{"formula": "RbAgBi₂Se₄", "sg": "Cmc2₁, #36", "xc": "r2SCAN+rVV10", "formation enthalpy [eV/atom]": -0.60}
{"formula": "Tl₃CuBr₅", "sg": "C2/c, #15", "xc": "DFT-r2SCAN", "formation enthalpy [eV/atom]": -0.77}